K2NiO2 (space group I4/mmm) | r²SCAN+U | largest atomic magnetic moment 1.36 Bohr magnetons | μ0M 0.00 T | E(lowest non-FM order) − E(FM) -6 meV per magnetic atom